Simulation summary

| formula | case | method | remark | migration barrier of the pair of substitutional S and a vacancy on Cu sites (along [-101]) [eV] | migration barrier of the pair of substitutional S and a vacancy on Cu sites (along [1-21]) [eV] |
|---|---|---|---|---|---|
| lateral S diffusion within the coincidence-lattice interface of Cu(111) on N-terminated TiN(111) | 4:3 coincidence cell, rotation angle 30°, TiN strained by -2.4% and -2.4% | RPBE | the same calculation in r2SCAN missed its lab check; an idealized interface | 0.13 | 0.13 |